When a Zn atom (bonded to 4 O; 3.01 Å from the defect) at interstitial H (charge -1; as a hydroxyl; nearest metals Zn at 2.4 Å, Zn at 2.4 Å, In at 2.5 Å, Ga at 2.6 Å and In at 2.6 Å) in non-crystalline InGaZnO$_4$ formed by cooling at 270 kelvin per picosecond is calculated with LAK on r2SCAN geometries (remark: such values missed their lab check; a learned potential made the glass; metals trap two of the electrons, and in HSE06 such forms are almost never as stable as charge +1), the C_Q(⁶⁷Zn) is 25.9 MHz.